Within harmonic transition-state theory on r²SCAN+rVV10//rev-vdW-DF2, the reaction of adsorbed Rh(hfac) with adsorbed H giving adsorbed Rh and adsorbed Hhfac on Rh(100) (Hhfac: hexafluoroacetylacetone (enol), hfac: hexafluoroacetylacetonate) (remark: the same calculation in rev-vdW-DF2 missed its lab check on barriers) is found to have a log10 of the backward rate constant in site⁻¹ s⁻¹ at 300 °C and unit coverages of 4.3.

CH$_{3}$CH$_{2}$I* → CH$_{3}$CHI* + H* on Ir(111) already carrying 4.8 × 10¹⁴ I adatoms/cm² (1.03 nm² cell) was studied in harmonic transition-state theory on optB88-vdW//rev-vdW-DF2 (remark: the same calculation in rev-vdW-DF2 missed its lab check on clean surfaces' barriers; an adsorbed state may be short-lived), where its log10 of the backward rate constant in site⁻¹ s⁻¹ at 300 °C and unit coverages equals 5.2.

the reaction N2H4* + Br* → NH2NH* + HBr* on Mo/N-terminated β-Mo2N(001) was studied in harmonic transition-state theory on RPBE//rev-vdW-DF2 (remark: no saddle, and the path may rise further), where its log10 of the backward rate constant in site⁻¹ s⁻¹ at 300 °C and unit coverages equals 12.3.

Within harmonic transition-state theory on RPBE//rev-vdW-DF2, the dissociation SiH$_{4}$* → SiH$_{3}$* + H* on the mixed Ni/Si-terminated NiSi(111) surface precovered with 1.9 dmap per nm² (1.54 nm² cell, dmap: 1-dimethylamino-2-propoxide) (remark: the layer rearranges into a lower form than its reference; the layer has a lower arrangement that the search missed) is found to have a log10 of the backward rate constant in site⁻¹ s⁻¹ at 300 °C and unit coverages of -0.5.

the reaction CH3CH2I* → CH3CHI* + H* on Mo(110) precovered with 10.7 CO per nm² (1.12 nm² cell) was studied in harmonic transition-state theory on rev-vdW-DF2 (remark: this method missed its lab check on clean surfaces' barriers; the layer rearranges into a higher form than its reference, and a lower one may exist; an adsorbed state may be short-lived), where its log10 of the backward rate constant in site⁻¹ s⁻¹ at 300 °C and unit coverages equals 8.1.

Within harmonic transition-state theory on optB88-vdW//rev-vdW-DF2, the reaction Ti(CH3)2Cp2* → Ti(cyclo[CCHCHCHCH])(CH3)2(Cp)* + H* on Si-terminated TiSi(210) (axes b < c < a) (remark: the same calculation in rev-vdW-DF2 missed its lab check on barriers; an adsorbate's ring lies on the surface, and has nearly left its metal) is found to have a log10 of the backward rate constant in site⁻¹ s⁻¹ at 300 °C and unit coverages of -0.1.

the reaction Al(CH3)3* → Al(CH3)2* + CH3* on Al-terminated RuAl(100) precovered with 1.9 dmbd per nm² (1.61 nm² cell, dmbd: 2,3-dimethylbutadiene) was studied in harmonic transition-state theory on RPBE//rev-vdW-DF2 (remark: the program warned about an electronic state), where its log10 of the backward rate constant in site⁻¹ s⁻¹ at 300 °C and unit coverages equals 3.4.

Within harmonic transition-state theory on RPBE//rev-vdW-DF2, SiH$_{2}$I$_{2}$* decomposition to SiHI$_{2}$* + H* over Co/Si-terminated CoSi(100) with 13.7 atoms/nm² of predeposited silicon (1.17 nm² cell) is found to have a log10 of the backward rate constant in site⁻¹ s⁻¹ at 300 °C and unit coverages of -1.8 and a log10 of the fraction of gas-phase collisions with the surface that lead to reaction at 300 °C of -10.4.

the dissociation of adsorbed HCOOH into HCOO* and H* on Ru(10$\bar{1}$5) carrying 0.6 p-cymene per nm² (1.69 nm² cell, cymene: p-cymene) was studied in harmonic transition-state theory on r²SCAN+rVV10//rev-vdW-DF2 (remark: the same calculation in rev-vdW-DF2 missed its lab check on clean surfaces' barriers; the search may have missed a lower arrangement of the layer), where its log10 of the backward rate constant in site⁻¹ s⁻¹ at 300 °C and unit coverages equals -2.6.

Within harmonic transition-state theory on r²SCAN+rVV10//rev-vdW-DF2, Al(CH$_{3}$)$_{3}$(a) → Al(CH$_{3}$)$_{2}$(a) + CH$_{3}$(a) on Al-terminated Al$_{3}$Ti(110) with 3.6 adsorbed N(CH$_{3}$)$_{2}$ per nm² (1.4 nm² cell) (remark: the same calculation in rev-vdW-DF2 missed its lab check on clean surfaces' barriers; the layer rearranges into a higher form than its reference, and a lower one may exist; an adsorbed state may be short-lived; the barrier may be far too high, as the top wasn't joined to the reactant; no saddle, as the path falls straight to the products; further bonds break past the saddle) is found to have a log10 of the backward rate constant in site⁻¹ s⁻¹ at 300 °C and unit coverages of 2.7.

the reaction Ti(CH3)2Cp2* → Ti(CH3)Cp2* + CH3* on Si/Ti-terminated C54-TiSi2(131) (axes a < b < c) was studied in harmonic transition-state theory on rev-vdW-DF2 (remark: this method missed its lab check on barriers; an adsorbate's ring lies on the surface, and has nearly left its metal; the barrier may be too low, as DFT didn't follow the whole path), where its log10 of the backward rate constant in site⁻¹ s⁻¹ at 300 °C and unit coverages equals 0.0.

Within harmonic transition-state theory on RPBE//rev-vdW-DF2, the reaction Ti(NH3)CpCl3* → TiCpCl3* + NH3* on N/Ti-terminated TiN(100) (remark: an adsorbed state has a lower form, perhaps behind a barrier) is found to have a log10 of the backward rate constant in site⁻¹ s⁻¹ at 300 °C and unit coverages of 6.6.

Within harmonic transition-state theory on rev-vdW-DF2, bond scission in MoOBr* yielding MoBr* + O* on Si-terminated Mo$_{3}$Si(110) after adsorption of an additional 17.7 Si atoms nm⁻² (1.35 nm² cell) (remark: this method missed its lab check on clean surfaces' barriers; the surface itself rearranges; an adsorbed state may be short-lived; the saddle has no imaginary mode on a rigid slab; the search may have missed a lower arrangement of the layer) is found to have a log10 of the backward rate constant in site⁻¹ s⁻¹ at 300 °C and unit coverages of 0.1.

the elementary step Al(CH$_{3}$)$_{3}$* → Al(CH$_{3}$)$_{2}$* + CH$_{3}$* on NiAl(110) (Al/Ni termination) precovered with 1.2 N,N'-diisopropylacetamidinate per nm² (1.64 nm² cell, iPr-amd: N,N'-diisopropylacetamidinate) was studied in harmonic transition-state theory on optB88-vdW//rev-vdW-DF2 (remark: the same calculation in rev-vdW-DF2 missed its lab check on clean surfaces' barriers; the saddle has no imaginary mode on a rigid slab), where its log10 of the backward rate constant in site⁻¹ s⁻¹ at 300 °C and unit coverages equals 7.3.

Within harmonic transition-state theory on RPBE//rev-vdW-DF2, the reaction SiF4* → SiF3* + F* on Pt(111) is found to have a log10 of the backward rate constant in site⁻¹ s⁻¹ at 300 °C and unit coverages of 9.7 and a log10 of the fraction of gas-phase collisions with the surface that lead to reaction at 300 °C of -17.9.

Al(N(CH$_{3}$)$_{2}$)2(EtCp)* → Al(N(CH$_{3}$)$_{2}$)2* + EtCp* on the Al-terminated (10$\bar{1}$1) surface of Ni$_{2}$Al$_{3}$ was studied in harmonic transition-state theory on optB88-vdW//rev-vdW-DF2 (remark: the same calculation in rev-vdW-DF2 missed its lab check on barriers), where its log10 of the backward rate constant in site⁻¹ s⁻¹ at 300 °C and unit coverages equals 4.2 and its log10 of the fraction of gas-phase collisions with the surface that lead to reaction at 300 °C equals 0.0.

Within harmonic transition-state theory on RPBE//rev-vdW-DF2, CH$_{2}$CH$_{2}$I(ads) → C$_{2}$H$_{4}$(ads) + I(ads) on the Co(0001) surface (remark: no saddle, as the path falls straight to the products; a reactant or product has no intact minimum) is found to have a log10 of the backward rate constant in site⁻¹ s⁻¹ at 300 °C and unit coverages of -7.8.

the reaction N(CH3)2* → CH3NCH2* + H* on Al-terminated Al3Ta(110) precovered with 17.2 Al per nm² (1.4 nm² cell) was studied in harmonic transition-state theory on r²SCAN+rVV10//rev-vdW-DF2 (remark: the same calculation in rev-vdW-DF2 missed its lab check on clean surfaces' barriers; the surface itself rearranges; the barrier may be too high, as the path starts above the reactants' lowest state; the saddle has no imaginary mode on a rigid slab), where its log10 of the backward rate constant in site⁻¹ s⁻¹ at 300 °C and unit coverages equals 4.3.

the reaction Cu(hfac)2* → Cu(CF3C(O)CC(CF3)O)(hfac)* + H* on Al/Cu-terminated θ-CuAl2(101) (hfac: hexafluoroacetylacetonate) was studied in harmonic transition-state theory on rev-vdW-DF2 (remark: this method missed its lab check on barriers; the surface itself rearranges; the barrier may be far too high, as the path may not begin at the reactant's lowest pose; it probably has a faster way to split), where its log10 of the backward rate constant in site⁻¹ s⁻¹ at 300 °C and unit coverages equals 5.4 and its log10 of the fraction of gas-phase collisions with the surface that lead to reaction at 300 °C equals 0.0.

Within harmonic transition-state theory on RPBE//rev-vdW-DF2, the dissociation of adsorbed SiHCl$_{3}$ into adsorbed SiHCl$_{2}$ and adsorbed Cl on the Si-terminated (011) surface of MnP-type RhSi (b < a < c setting) precovered with 20.2 Rh per nm² (1.58 nm² cell) (remark: the saddle is mainly another motion than the bond's breaking) is found to have a log10 of the backward rate constant in site⁻¹ s⁻¹ at 300 °C and unit coverages of -11.1 and a log10 of the fraction of gas-phase collisions with the surface that lead to reaction at 300 °C of -9.5.